When Ta2Pt9Cu (P4/mmm) is calculated with r²SCAN, the interband ε2 (0.5 eV) is 25, the interband ε2 (0.75 eV) is 26, the interband ε2 (1 eV) is 40, the interband ε2 (1.25 eV) is 48, the interband ε2 (1.5 eV) is 45 and the interband ε2 (2 eV) is 33.
When Ta9O21(PO4) (I-4) is calculated with r²SCAN, the cohesive energy with spin-orbit coupling is 7.10 eV/atom.
When C36H30Br2MnO2P2 (P1) is calculated with r2SCAN+rVV10, the magnetisation is 0.072 T.
We ran r²SCAN on ZrRuSi (Pnma) and found that its bulk modulus is 193 GPa.
When CaMg2Ga2N4 (Cm) is calculated with r²SCAN, the electron density of states mass is 0.22 m_e, the effective density of conduction states at 300 K is 2.7e+18 per cm³, the distance to the next conduction band is 1.99 eV, the hole mass is 2.2 m_e, the hole density of states mass is 6.3 m_e and the effective density of valence states at 300 K is 4e+20 per cm³.
When Na5AgBr6 (C2/m) is calculated with r2SCAN+rVV10, the electron density of states mass is 0.34 m_e, the effective density of conduction states at 300 K is 5e+18 per cm³, the distance to the next conduction band is 2.12 eV, the hole mass is 2.5 m_e, the hole density of states mass is 3.4 m_e and the effective density of valence states at 300 K is 1.6e+20 per cm³.
When AgCuF3 (C2/c) is calculated with r2SCAN+U, the volume is 12.4 Å³/atom.
When LaAg4Al2 (I4/mmm) is calculated with r²SCAN, the energy of formation is -0.26 eV/atom.
When SrCa2BN3 (P4/mmm) is calculated with r²SCAN, the theoretical least direct gap is 0.50 eV.
We ran r²SCAN on chalcopyrite MgSiN2 (I-42d) and found that its field gradient Vzz (Mg) is 2.07 ×10²¹ V/m², its field gradient's asymmetry (Mg) is 0.00, its quadrupole coupling size (Mg) is 9.98 MHz, its highest NQR line (Mg) is 2.99 MHz, its field gradient Vzz (Si) is -0.22 ×10²¹ V/m² and its field gradient's asymmetry (Si) is 0.00.
We ran r2SCAN+rVV10 on BaSc2Te4 (Cmcm) and found that its volume is 31.9 Å³/atom.
We ran r²SCAN on Hf3Co (Cmcm) and found that its elastic constant (C11) is 179 GPa, its elastic constant (C12) is 58.1 GPa, its elastic constant (C13) is 108 GPa, its elastic constant (C22) is 177 GPa, its elastic constant (C23) is 115 GPa and its elastic constant (C33) is 157 GPa.